First-principles data

Formula & Space group & Theory & Remark & ΔH$_{mix}$ from the I4/mmm end members In and Al [meV atom⁻¹] \\
\hline
AlIn & P4/mmm & RPBE & doubtful: the cell and its end members may not have kept one structure & 195.7 \\